* Nb diffusion along the (11-22)[1-100] symmetric tilt grain boundary in hcp Ru: r²SCAN (remark: this method missed its lab check) activation energy including any defect formation (along [1-100]) 4.21 eV, activation energy including any defect formation (along [11-2-3]) 3.67 eV, activation energy in the easiest direction minus the bulk's -1.39 eV, activation energy in the easiest direction minus the bulk's, plus the segregation energy -1.74 eV
* H diffusion along the coincidence interface of Mo(110) with Ti-terminated TiN(111), domain-matched at 14:13 surface unit cells, 0.8° twist, TiN carrying strains of 0.2% and -2.7%: GGA-PBEsol (remark: the same calculation in r2SCAN missed its lab check; an idealized interface) activation energy including any defect formation (along [-111]) 0.66 eV, activation energy including any defect formation (along [1-12]) 0.66 eV, activation energy in the easiest direction minus the bulk's 0.50 eV, activation energy in the easiest direction minus the bulk's, plus the segregation energy -0.55 eV